Calculated properties

At the HSE06 level, the (100) ordered Mn2Ga0.5Al2.5 surface [C2/m, no. 12] (17.7 Å thick layer) shows a calculated energy band gap of 0.00 eV.
At the PBEsol level, Sb at the P position (SbP) in WPO5 [C2/c, no. 15] (1 out of 4) shows an energy of substitution of 2.96 eV.
At the SevenNet-l3i5 (machine-learned potential) level, Pd at the Pt position (PdPt) in MgPt2Zn2Ga2 [R-3m, no. 166] (1 out of 8) shows an energy of substitution of 0.38 eV.
At the PBEsol level, a film with its surfaces parallel to the (100) planes of CsCdAs (slab thickness of about 9 Å, indexed in the ordered cell, As atoms nearest the surface replaced with P) shows an ionization energy of 2.83 eV.
According to r2SCANh, RbBS3 [P21/c, no. 14] has a calculated max. energy gap near E_F of 3.425 eV and a calculated energy gap between occupied and unoccupied states of 3.425 eV.
At the r²SCAN level, Co2Al2Si [P-3m1, no. 164] shows a DOS near E_F (about ±0.4 eV) of 0.561 states/eV per atom.
At the r²SCAN level, the (110) Co4Pt surface [I4/m, no. 87] (8.0 Å thick layer) (remark: doubtful: it includes the strain energy of another functional's geometry) shows a surface formation energy of 2.47 J/m².
At the OFR2 level, neutral interstitial Li (Li_i) in InMnGaF6 [P312, no. 149] (pure-element reservoirs, 27-atom supercell) (remark: doubtful: it includes the strain energy of another functional's geometry) shows an energy of formation of -0.71 eV.
At the r2SCAN+D3(BJ)-ATM level, the (101) surface of CaZn4Al2 [I4/mmm] (12.3 Å film) (remark: doubtful) shows a DOS near E_F (about ±0.2 eV) of 0.415 states/eV per atom.
At the r²SCAN level, a neutral Nb-site vacancy (VNb) (site 2 of 3) in Hf5Nb3CN7 [Pm, no. 6] (supercell of 32 atoms) shows a DOS near E_F (about ±0.4 eV) of 0.271 states/eV per atom.
At the r²SCAN level, Cd at the Zn position (CdZn) (site 4 of 4) in Zn6SSe5 [R3, no. 146] (1 out of 24) shows a lattice parameter along the a axis of 6.895 Å, a c lattice constant of 19.61 Å, an average distance from the impurity site to the 4 nearest atoms of 2.607 Å and a lattice volume change on a per-atom basis of 1.021 %.
At the HISS level, a neutral Cs-site vacancy (VCs) (9-fold site) in ordered CsSrAs0.5Sb0.5 [P4mm, no. 99] (supercell of 24 atoms) shows a net magnetic moment of the simulation cell (spin only) of 1 μB and a largest on-site spin moment of 0.365 μB.
According to r2SCAN-L, the (001) ZrPdIn2 surface [Cmcm, no. 63] (13.9 Å thick layer) has a DOS near E_F (about ±0.2 eV) of 0.608 states/eV per atom.
At the r²SCAN level, ordered Ga2Si0.75Ge0.25O [C2, no. 5] shows a mean atomic volume of 16.7 Å³ per atom.
At the r2SCAN+D3(BJ) level, a neutral Sn-site vacancy (VSn) (site 3 of 3) in Sr2Pd3InSn4 [P-4m2, no. 115] (supercell of 30 atoms) shows a DOS near E_F (about ±0.4 eV) of 0.450 states/eV per atom.
According to OFR2, a film with its surfaces parallel to the (001) planes of Ni5GeAs2 (slab thickness of about 11 Å, indexed in the ordered cell, As atoms nearest the surface replaced with P) has a work function of 5.16 eV.
At the M06-SX level, Sc4AgZn2In [R-3m, no. 166] shows a DOS near E_F (about ±0.4 eV) of 0.448 states/eV per atom.
At the PET-OMat-S (machine-learned potential) level, a neutral Ga-on-Ni antisite (site 2 of 3) in La2Ni4InGa3 [P-4m2] (30-atom cell, from the pure elements) shows an energy of formation of -0.04 eV.
According to BLYP, Sb at the Si position (SbSi) in FeAl3Si2 [Pbcn, no. 60] (1 out of 8) (remark: doubtful: it includes the strain energy of another functional's geometry) has an energy of substitution of 0.73 eV.
According to r2SCAN+SOC, the (11-20) BaSrPtSi surface [R3m, no. 160] (8.5 Å thick layer) (remark: doubtful: it includes the strain energy of another functional's geometry) has a surface formation energy of 0.63 J/m².
According to BEEF-vdW, ordered Cd0.4Zn0.6S0.4Se0.6 [R3m, no. 160] has a hole effective mass (harmonic mean over directions) of 0.340 m₀.
According to PBEsol, the (010) surface of KLi2Sb [Pmmn] (14.0 Å film) has a calculated energy band gap of 1.01 eV.
At the N12 level, Fr4OCl2 [I4/mmm, no. 139] (remark: doubtful: it includes the strain energy of another functional's geometry) shows a heat of formation of -1.34 eV atom⁻¹.
According to r²SCAN, NbPtCu2Ni2 [Imm2, no. 44] has a heat of formation of -0.27 eV atom⁻¹.